Simulation summary

* cubic BaTiO3 (Pm-3m), +2.4% biaxial strain in the (001) plane: PBEsol (remark: doubtful) direction-averaged hole mass mh (harmonic mean) 1.178 m_e
* SSe3Sn4 (Pm), uniaxial [001] strain of +1%: rev-vdW-DF2 (remark: doubtful) direction-averaged hole mass mh (harmonic mean) 0.372 m_e
* 2H delafossite CuInO2: AM05 direction-averaged hole mass mh (harmonic mean) 2.601 m_e
* TiSi2O6 (C222), at 4 GPa: BLYP (remark: doubtful) direction-averaged hole mass mh (harmonic mean) 2.071 m_e
* Y2AlGaO6 (R3): BLYP (remark: doubtful) direction-averaged hole mass mh (harmonic mean) 1.868 m_e
* strontium calcium titanium oxide (Sr2CaTi2O7) (I4mm), uniaxial [001] strain of +1.5%: PBE direction-averaged hole mass mh (harmonic mean) 1.372 m_e, strain energy per atom 1.698 meV atom⁻¹, stress along the uniaxial loading direction (positive for tension) 2.946 GPa
* Mg3CdO4 (Pm-3m): PBE (remark: doubtful) direction-averaged hole mass mh (harmonic mean) 0.738 m_e
* low quartz (O2Si), ε_biax = -1.2% in the (0001) plane: PBE (remark: doubtful) direction-averaged hole mass mh (harmonic mean) 3.374 m_e